Calculated properties

DFT (r2SCAN) run on CaPd5Bi2 [Immm] finished: electrons per atom (filled shells, Pd 4d) = 9.5, band centre from the Fermi level (filled shells, Pd 4d) = -2.75 eV, electrons per atom (filled shells, Bi 6s) = 1.8, band centre from the Fermi level (filled shells, Bi 6s) = -11.19 eV, electrons per atom (filled shells, Bi 6p) = 3.2, band centre from the Fermi level (filled shells, Bi 6p) = -3.49 eV
DFT (r2SCAN) run on Na3LaTi2Nb2O12 [C2, #5] finished: electrons per atom (filled shells, La 5d) = 1.1, band centre from the valence band top (filled shells, La 5d) = -2.83 eV, electrons per atom (filled shells, La 4f) = 0.2, band centre from the valence band top (filled shells, La 4f) = -1.73 eV, electrons per atom (filled shells, Ti 3d) = 2.0, band centre from the valence band top (filled shells, Ti 3d) = -3.17 eV
DFT (r2SCAN) run on CaEuAl3O7 [P21] finished: electrons per atom (filled shells, O 2p) = 5.2, band centre from the valence band top (filled shells, O 2p) = -2.04 eV
DFT (r2SCAN) run on Sc2PdZn5 [Cmcm, #63] finished: electrons per atom (filled shells, Sc 3d) = 2.1, band centre from the Fermi level (filled shells, Sc 3d) = -1.90 eV, electrons per atom (filled shells, Pd 4d) = 9.4, band centre from the Fermi level (filled shells, Pd 4d) = -3.46 eV, electrons per atom (filled shells, Zn 3d) = 10, band centre from the Fermi level (filled shells, Zn 3d) = -7.54 eV